Calculated properties

Formula; Space group; System; Functional; Result
diplatinum silicide (Pt2Si); P31m; Ta-on-Pt substitution (TaPt) (4-fold site), 1 in 18; DFT-PBEsol; "a 6.568 Å; c 3.487 Å; average of the 4 shortest interatomic distances from the doping site 2.598 Å; relative variation of the volume per atom 1.302 %"
AlCrHfC; P-6m2; -; DFT-r2SCAN; "a 3.107 Å; c 13.59 Å"
NbZrHf6N8; Cm; -; DFT-r2SCAN; "a 5.540 Å; cell parameter along the b axis 3.199 Å; c 20.91 Å"
SnRbCsI6; F-43m; Ga-on-Sn substitution (GaSn), 1 in 4; DFT-r2SCAN; "a 11.70 Å; average of the 6 shortest interatomic distances from the doping site 2.796 Å; relative variation of the volume per atom -2.032 %"